Computed values

Calculations on P21/m NbSe3(001) on Ia-3d Y3Al5O12(110) with r²SCAN+rVV10 yield a shortest distance across the interface of 1.79 angstrom. Calculations on Pd5Au2Ga in I4/mmm with r²SCAN yield an electric field gradient (EFG) V<sub>zz</sub> at gold nuclei of 1.74 ×10²¹ V/m², an Au-site field-gradient asymmetry parameter of 0.00, an absolute value of eQV_zz/h at the gold nucleus of 23.0 MHz and a frequency of the uppermost Au NQR line of 11.5 MHz. Calculations on Mo on V's site in V2WO8 in Cm (site 2a at 0.38 0 0.21, in the growth that favours it most) with r²SCAN with HSE06 band edges (remark: further charges may be stable) yield a defect formation energy at mid-gap of -1.27 eV. With r²SCAN+SOC, we obtain for monoclinic Y<sub>2</sub>CoGe<sub>2</sub> in #12 a magnetocrystalline anisotropy coefficient of 0.20 MJ/m³ and a magnetocrystalline anisotropy (MCA) of 0.13 meV per magnetic atom. With r²SCAN with HSE06 band edges, we obtain for Nb on the Hf site in tetragonal Y<sub>2</sub>Hf<sub>2</sub>O<sub>5</sub>Se<sub>2</sub> in #139 (Δμ at the growth limit of lowest defect ΔH<sub>f</sub>) (remark: further charges may be stable) a defect formation energy at mid-gap of 0.99 eV. With r²SCAN+rVV10, we obtain for the 193Ir Mössbauer spectrum of IrI2Cl in C2/m a Mössbauer quadrupole splitting of iridium of 0.68 mm/s, an electric field gradient (EFG) V<sub>zz</sub> at iridium nuclei of 4.22 ×10²¹ V/m² and an Ir-site field-gradient asymmetry parameter of 0.49. With r²SCAN+SOC, we obtain for monoclinic TeSe<sub>2</sub>O<sub>6</sub> in #14 an intrinsic thermopower along the most conductive direction at 900 K of 330 μV/K and a zero-doping Seebeck coefficient at 900 K in the second most conductive principal direction of 189 μV/K. With r²SCAN+SOC, we obtain for MnPt5Bi in P4/mmm a magnetocrystalline anisotropy coefficient of -0.23 MJ/m³ and a magnetocrystalline anisotropy (MCA) of -0.18 meV per magnetic atom. Calculations on cubic CrCo in #221 with r²SCAN yield a D(E<sub>F</sub>) of 0.60 per eV per atom. With r²SCAN+rVV10, we obtain for C6H10AuCl in P41 an electric field gradient (EFG) V<sub>zz</sub> at gold nuclei of -46.8 ×10²¹ V/m², an Au-site field-gradient asymmetry parameter of 0.79, an absolute value of eQV_zz/h at the gold nucleus of 620 MHz and a frequency of the uppermost Au NQR line of 340 MHz. With r²SCAN+SOC, we obtain for orthorhombic RbTl<sub>2</sub>VCl<sub>5</sub> in #71 an orbital magnetic moment of vanadium with spins along [104] of -0.026 μB and an orbital moment of V with magnetisation in the [1 0 −0.03] direction of -0.028 μB. With r²SCAN+rVV10, we obtain for CsUS2 in P63/mmc a magnetization M of 0.75 μB per atom. Calculations on tetragonal Ca<sub>2</sub>Cu<sub>3</sub>AuSn<sub>4</sub> in #115 with r²SCAN yield an absolute value of eQV_zz/h at the gold nucleus of 41.4 MHz and a frequency of the uppermost Au NQR line of 20.7 MHz. Calculations on monoclinic TaVSe<sub>3</sub> in #12 with r²SCAN+SOC yield a magnetocrystalline anisotropy coefficient of 0.66 MJ/m³. With HSE06+SOC, we obtain for p-type carriers in 51R-silicon carbide a S (300 K, doping 1e+18 cm⁻³) of 600 μV/K, a S (300 K, doping 1e+19 cm⁻³) of 402 μV/K, a S (300 K, doping 1e+20 cm⁻³) of 208 μV/K and a S (300 K, doping 1e+21 cm⁻³) of 69 μV/K. With r²SCAN, we obtain for AgIrCl2F4 in C2/m an electric field gradient (EFG) V<sub>zz</sub> at silver nuclei of 3.70 ×10²¹ V/m², an Ag-site field-gradient asymmetry parameter of 0.77, an electric field gradient (EFG) V<sub>zz</sub> at iridium nuclei of -23.5 ×10²¹ V/m², an Ir-site field-gradient asymmetry parameter of 0.48, an absolute value of eQV_zz/h at the iridium nucleus of 464 MHz and a frequency of the uppermost Ir NQR line of 241 MHz. Calculations on a random substitutional alloy of (Fe<sub>x</sub>Cr<sub>1−x</sub>)<sub>2</sub>O<sub>3</sub> (x = 0.25) in #167 with r²SCAN+U yield a net magnetic spin moment μ<sub>spin</sub> of 0.00 μB per atom. With r²SCAN, we obtain for tetragonal Ru<sub>2</sub>CuZn<sub>9</sub> in #123 a C<sub>11</sub> of 172 GPa and a C<sub>12</sub> of 138 GPa. With r²SCAN+rVV10, we obtain for the AuSn<sub>4</sub>(001)/Si(111) interface an interface dipole barrier of -0.41 eV. With r²SCAN+U, we obtain for MnPdF6 in R-3 an energy offset ΔE to the next same-spin valence band of 0.02 eV. Calculations on monoclinic Cs<sub>3</sub>CePu<sub>2</sub>Se<sub>6</sub> in #12 with r²SCAN+rVV10 shifted to the HSE06 gap yield a theoretical excess of the optical onset over the energy gap of 0.28 eV, a direct absorption edge (α = 10 μm⁻¹) of 3.80 eV, an optical absorption coefficient for vertical transitions at a wavelength of 589 nm of 0.00 per μm and a theoretical maximum power conversion efficiency of a 0.5 μm thick solar cell from direct absorption of 5.8 %. Calculations on Au-197 Mossbauer data on orthorhombic SrAu<sub>2</sub>Ga in #62 with r²SCAN yield a Mössbauer quadrupole splitting of gold of -3.18 mm/s, an electric field gradient (EFG) V<sub>zz</sub> at gold nuclei of -27.9 ×10²¹ V/m² and an Au-site field-gradient asymmetry parameter of 0.69. With r²SCAN+SOC, we obtain for hexagonal Ta<sub>2</sub>Mn<sub>3</sub>Si in #194 a m<sub>orb</sub>(Ta) for M ∥ c of -0.007 μB, a m<sub>orb</sub>(Mn) for M ∥ c of 0.006 μB and an orbital magnetic moment of manganese with spins along the a axis of 0.013 μB. Calculations on Ir-193 Mossbauer data on rhombohedral RhIr<sub>2</sub>Sn<sub>4</sub> in #166 with r²SCAN yield a Mössbauer quadrupole splitting of iridium of -3.53 mm/s, an electric field gradient (EFG) V<sub>zz</sub> at iridium nuclei of -22.9 ×10²¹ V/m² and an Ir-site field-gradient asymmetry parameter of 0.00. With r²SCAN, we obtain for hexagonal PrVGe<sub>3</sub> in #194 a Curie–Weiss temperature excluding 4f moments of -370 K and a lowest spin-wave speed c<sub>min</sub> of 110 km/s. Calculations on CrNi9Al2 in P4/mmm with r²SCAN+SOC yield a m<sub>orb</sub>(Cr) for M ∥ c of 0.002 μB and an orbital magnetic moment of chromium with spins along the a axis of -0.003 μB. Calculations on tetragonal BaMgAu<sub>2</sub>Ga in #119 with r²SCAN yield an electric field gradient (EFG) V<sub>zz</sub> at gold nuclei of 18.6 ×10²¹ V/m², an Au-site field-gradient asymmetry parameter of 0.16, an absolute value of eQV_zz/h at the gold nucleus of 246 MHz and a frequency of the uppermost Au NQR line of 123 MHz. With r²SCAN, we obtain for orthorhombic Na<sub>2</sub>AuAs in #63 an absolute value of eQV_zz/h at the gold nucleus of 602 MHz and a frequency of the uppermost Au NQR line of 314 MHz. Calculations on BaSr4Te5 in I4/mmm with HSE06+SOC yield a number density of carriers of each sign without doping at 900 K of 1.8e+14 cm⁻³. Calculations on TiSi<sub>2</sub>(001) (Fddd)/Pb<sub>2</sub>ZrTiO<sub>6</sub>(110) [perovskite (100)] with r²SCAN+rVV10 with HSE06 band edges (remark: this method failed a lab check: a barrier's change between two metals on one substrate) yield a barrier height Φ<sub>Bn</sub> of 0.54 eV and a barrier height Φ<sub>Bp</sub> of 2.57 eV. With r²SCAN, we obtain for tetragonal NiPd<sub>9</sub>Cu<sub>2</sub> in #123 a nickel 3d band centre (filled states only, Fermi level at zero) of -2.36 eV, a palladium 4d band centre (filled states only, Fermi level at zero) of -2.72 eV and a copper 3d band centre (filled states only, Fermi level at zero) of -2.08 eV. Calculations on electrons as charge carriers in rhombohedral AlSnSe in #166 with r²SCAN+SOC (remark: The undoped crystal's own electrons and holes change the coefficient by 10 μV/K or more up to 10²¹ per cm³ at 300 K, up to 10²¹ at 600 K and up to 10²¹ at 900 K, and the second set's often at heavier doping and lower temperature too. Those values, of which some even have their sign reversed, hang on the overlap, and on giving electrons and holes the same relaxation time. r2SCAN can close a real gap. HSE06 gives these bands no gap) yield a S (300 K, doping 1e+18 cm⁻³) of 2 μV/K, a S (300 K, doping 1e+19 cm⁻³) of 2 μV/K and a S (300 K, doping 1e+20 cm⁻³) of -2 μV/K.